DFT results

| Crystal | Space group | System | Method | Density of states within about 0.2 eV of the Fermi level [states/eV per atom] | Spin polarisation near the Fermi level [%] | Largest spin moment on one atom [μB] |
|---|---|---|---|---|---|---|
| YFe4Ge2 | P42/mnm | (100) surface, 10.7 Å film | r²SCAN | 0.776 | -17.64 | 2.649 |